First-principles data

TiRu<sub>3</sub>C [Pm-3m, No. 221] | MACE-MPA-0 (machine-learned potential) | ΔH<sub>f</sub>: -0.21 eV per atom
ordered Mo<sub>0.25</sub>W<sub>0.75</sub> [Immm, No. 71] | HSE | ΔH<sub>f</sub>: 0.00 eV per atom
Na<sub>2</sub>CdSnS<sub>4</sub> [I-4, No. 82] | r²SCAN+D3(BJ)-ATM (remark: doubtful: it includes the strain energy of another functional's geometry) | ΔH<sub>f</sub>: -1.01 eV per atom
BaAs2Sb [C2/m] | r²SCAN | ΔH<sub>f</sub>: -0.73 eV per atom
Ti<sub>2</sub>CuAl<sub>3</sub> [P3m1, No. 156] | GGA-PBEsol | ΔH<sub>f</sub>: -0.11 eV per atom
BaSrScSbO<sub>6</sub> [F-43m, No. 216] | GGA-PBEsol | ΔH<sub>f</sub>: -2.77 eV per atom
Na<sub>2</sub>HgCl<sub>2</sub>Br<sub>2</sub> [C2, No. 5] | PET-OMAD-S+D3(BJ) (machine-learned potential) | ΔH<sub>f</sub>: -1.30 eV per atom
AsTeBr [P6<sub>3</sub>mc, No. 186] | PET-OMat-S+D3(BJ) (machine-learned potential) | ΔH<sub>f</sub>: -0.36 eV per atom
Sn<sub>3</sub>MoS<sub>6</sub>Se<sub>2</sub> [P3m1, No. 156] | mBEEF (remark: doubtful: it includes the strain energy of another functional's geometry) | ΔH<sub>f</sub>: -0.34 eV per atom
LiScSn<sub>2</sub>O<sub>6</sub> [R3, No. 146] | GGA-PBEsol | ΔH<sub>f</sub>: -2.23 eV per atom
Hf<sub>3</sub>Se<sub>2</sub>S<sub>3</sub>Te [P1, No. 1] | r²SCAN+rVV10 (remark: doubtful: it includes the strain energy of another functional's geometry) | ΔH<sub>f</sub>: -1.61 eV per atom
Au<sub>2</sub>Ga<sub>2</sub>SeS<sub>3</sub> [Cm, No. 8] | HSE | ΔH<sub>f</sub>: -0.46 eV per atom
InGa<sub>6</sub>P<sub>7</sub> [R3m, No. 160] | optPBE-vdW (remark: doubtful: it includes the strain energy of another functional's geometry) | ΔH<sub>f</sub>: -0.38 eV per atom
BeSiBiSb [Cc, No. 9] | r²SCAN | ΔH<sub>f</sub>: 0.16 eV per atom
Au2PdInSb [P3m1] | r²SCAN | ΔH<sub>f</sub>: -0.15 eV per atom
CaBi<sub>2</sub>O<sub>6</sub> [P-31m, No. 162] | RPA@r²SCAN | ΔH<sub>f</sub>: -1.48 eV per atom
A15 V<sub>3</sub>Ge [Pm-3n, No. 223] | LDA | ΔH<sub>f</sub>: -0.39 eV per atom [measured: formation enthalpy = -141.2 kJ/mol (cubic, 298 K)]
full-Heusler TiRu<sub>2</sub>Sn | rSCAN | ΔH<sub>f</sub>: -0.65 eV per atom
CaHf2Pt3 [P4/mmm] | r²SCAN | ΔH<sub>f</sub>: -1.09 eV per atom
SnCo<sub>3</sub>Ge<sub>2</sub> [P6/mmm, No. 191] | r²SCAN+rVV10 | ΔH<sub>f</sub>: -0.10 eV per atom
BaPb<sub>2</sub>O<sub>3</sub> [Immm, No. 71] | AM05 | ΔH<sub>f</sub>: -1.58 eV per atom
Ca<sub>3</sub>In<sub>6</sub>Bi<sub>2</sub>Sb [C2/m, No. 12] | SOGGA | ΔH<sub>f</sub>: -0.43 eV per atom
YZn<sub>2</sub>Al [Amm2, No. 38] | SOGGA (remark: doubtful: it includes the strain energy of another functional's geometry) | ΔH<sub>f</sub>: -0.39 eV per atom
GaB<sub>2</sub>P<sub>2</sub>Sb [P3m1, No. 156] | PET-MAD-S 1.6 (machine-learned potential) | ΔH<sub>f</sub>: -0.05 eV per atom
BaTiS<sub>3</sub> (barium titanium trisulfide) [C2/m, No. 12] | HSE | ΔH<sub>f</sub>: -1.87 eV per atom
ordered SnS<sub>1.5</sub>Se<sub>0.5</sub> [C2/m, No. 12] | r²SCAN+D3(BJ)-ATM | ΔH<sub>f</sub>: -0.54 eV per atom
Sr<sub>2</sub>AlBiO<sub>6</sub> [I4/m, No. 87] | HSE | ΔH<sub>f</sub>: -2.27 eV per atom
AuIn5S4Se4 [P-42m] | LDA (remark: doubtful: it includes the strain energy of another functional's geometry) | ΔH<sub>f</sub>: -0.47 eV per atom
TiNiGe [P-6m2, No. 187] | GGA-PBEsol | ΔH<sub>f</sub>: -0.66 eV per atom
Bi<sub>4</sub>Al<sub>3</sub>GaO<sub>12</sub> [P-1, No. 2] | LDA | ΔH<sub>f</sub>: -2.12 eV per atom
MgYScIn [F-43m, No. 216] | rev-vdW-DF2 | ΔH<sub>f</sub>: -0.32 eV per atom
LaRuRh2B [P4/mmm] | GGA-PBEsol | ΔH<sub>f</sub>: -0.48 eV per atom